According to PBEsol on r2SCAN+rVV10 geometries, Mg-doped rock-salt SrO (4 Mg replacing Sr in 16 formula units) (one quasi-random cell, stress-free, space group P1, pseudocubic axes a ≤ b ≤ c) (remark: not checked against measurements) has a mean Born effective charge of Mg along a of 2.04 e, a mean Born effective charge of Mg along b of 2.09 e, a mean Born effective charge of Mg along c of 2.01 e, a mean Born effective charge of Sr along a of 2.48 e, a mean Born effective charge of Sr along b of 2.42 e and a mean Born effective charge of Sr along c of 2.42 e.